| Crystal | Space group | Case | Theory | Result |
|---|---|---|---|---|
| hexagonal Ba3LuRuIrO9 | P6_3mc | 193Ir Mössbauer spectrum | r2SCAN meta-GGA | Ir Mössbauer ΔE_Q 5.95 mm/s; zz component of the Ir electric-field-gradient tensor in its principal axis system 38.5 ×10²¹ V/m²; (V_xx − V_yy)/V_zz at the Ir site 0.10 |
| tetragonal Er2Au2In | P4/mbm | 197Au Mössbauer spectrum | r2SCAN meta-GGA | Au Mössbauer ΔE_Q 2.13 mm/s; zz component of the Au electric-field-gradient tensor in its principal axis system 18.3 ×10²¹ V/m²; (V_xx − V_yy)/V_zz at the Au site 0.78 |
| PtIrO4 | Cmmm | 193Ir Mössbauer spectrum | r2SCAN meta-GGA | Ir Mössbauer ΔE_Q 2.82 mm/s; zz component of the Ir electric-field-gradient tensor in its principal axis system 16.7 ×10²¹ V/m²; (V_xx − V_yy)/V_zz at the Ir site 0.76 |
| tetragonal Sc4Mg3Au | P4/mmm | 197Au Mössbauer spectrum | r2SCAN meta-GGA | Au Mössbauer ΔE_Q -1.51 mm/s; zz component of the Au electric-field-gradient tensor in its principal axis system -14.3 ×10²¹ V/m²; (V_xx − V_yy)/V_zz at the Au site 0.00 |